Within WC, NaGaAsH (P63mc) (remark: doubtful: it includes the strain energy of another functional's geometry) is found to have an enthalpy of formation of -0.34 eV per atom.
Ti8Cr (I4/mmm) was studied in GGA-PBEsol, where its volume equals 15.9 Å³/atom.
Within HSE, 6H-Ba4Ta2O9 (P63/m) is found to have a computed band-gap energy of 5.34 eV.
CrAs (I41md) was studied in GGA-PBEsol, where its reflectance at 589 nm equals 45.15 %, its n(589 nm) equals 3.217, its n(193 nm) equals 1.662 and its optical constant k at λ = 193 nm equals 2.799.
Within r²SCAN+rVV10, Ni2CuSn4 (R-3m) is found to have a volume of 18.4 Å³/atom.
CrN2 (P63/mmc) was studied in MS2, where its volume equals 7.8 Å³/atom.
Ga7PAs6 (R3m) (on the lattice of Al7PAs6) was studied in r²SCAN, where its direction-averaged hole mass mh (harmonic mean) equals 0.139 m_0.
Within GGA-PBEsol, PbZn6Te7 (R3m) (on the lattice of PbCd6Te7) is found to have a computed band-gap energy of 0.21 eV.